corundum (Al2O3), Os substitutional on Al, charge 0, spin 1/2, about C3 symmetry, nucleus: Al with 6 O at 1.85 to 1.97 Å, 2.81 Å from the atom with the most spin, mean of 3 alike by DD-PBE0 on HSE06 geometries -> ²⁷Al nuclear quadrupole coupling constant (NQCC) -1.81 MHz, N↑ − N↓ in the atom's Voronoi cell 0.001 electrons
AlN, Ag substitutional on Al, charge +1, spin 3/2, about C3v symmetry, nucleus: Al with 4 N at 1.87 to 1.90 Å, 3.13 Å from the atom with the most spin, mean of 3 alike by PBEsol on HSE06 geometries -> ²⁷Al nuclear quadrupole coupling constant (NQCC) 4.67 MHz, N↑ − N↓ in the atom's Voronoi cell 0.005 electrons